We ran r2SCAN+rVV10 on KTlGa2I4 [P2/m] and found that its hole effective mass at 16° from the c* axis is 0.32 m_0, its hole effective mass at 16° from the a axis is 0.35 m_0 and its hole effective mass along the b axis is 0.37 m_0. When LaBr2F [P63/mmc] is calculated with r2SCAN+rVV10, the hole effective mass mh* in the (001) plane is 2.7 m_0 and the mh* (∥ c) is 0.53 m_0. We ran r2SCAN+rVV10 on K2HgGeSe4 [I-42m] and found that its hole effective mass mh* in the (001) plane is 1.4 m_0 and its mh* (∥ c) is 1.2 m_0. When K3VCl6 [P21/c] is calculated with r2SCAN+U+rVV10, the hole effective mass along a direction 13° from [10−1] is 9.8 m_0, the hole effective mass along the b axis is 14 m_0 and the hole effective mass at 23° from the c* axis is 23 m_0.